Simulation summary

- interstitial O near the interface of a-SiO2 on a-InGaZnO4 (interface model 2), 5.1 Å into the amorphous SiO2 from interface 1, bonded to 2 Si at charge 0: r2SCAN (remark: one site in one model; shallow levels aren't counted; the defect moves or rebonds away from this site) stable charge across the gap of amorphous InGaZnO4 0.00 e